Calculated properties

- an extra Ag atom in organosilicate glass (SiCOH) with one methyl group to each Si, charge +1, mean over cells: RPA on r²SCAN's orbitals (remark: not checked against measurements; the glass is a bond-switching model; a lower path may be missing; from 1 of 3 cells) barrier change versus r2SCAN for 10 Å migration from the most stable site 0.07 eV
- Ag interstitial in a-Al₂O₃, net charge +1, mean of the cells: RPA on r²SCAN's orbitals (remark: not checked against measurements; a learned potential made the glass; a lower path may be missing; the glass settles at the lowest site, which raises the barrier; from 1 of 4 cells) barrier change versus r2SCAN for 10 Å migration from the most stable site 0.10 eV